Simulation summary

the reaction Mo(CO)6* → Mo(CO)5* + CO* on Si-terminated tetragonal MoSi2(112) precovered with 2.4 Cl per nm² (1.65 nm² cell) was studied in RPBE//rev-vdW-DF2 (remark: it binds differently on the clean surface; the clean surface's cell may differ in width), where its transition-state energy relative to that on the clean surface, both referenced to the gas phase equals 0.30 eV.

Within scalar-relativistic Hartree-Fock, the Sr + W system (two neutral atoms in free space) (spin-polarized (unrestricted), lowest state found) (remark: unlike r2SCAN's) is found to have a net number of unpaired electrons at 2.4 Å of 6, a net number of unpaired electrons at 2.6 Å of 4 and a net number of unpaired electrons at 2.8 Å of 4.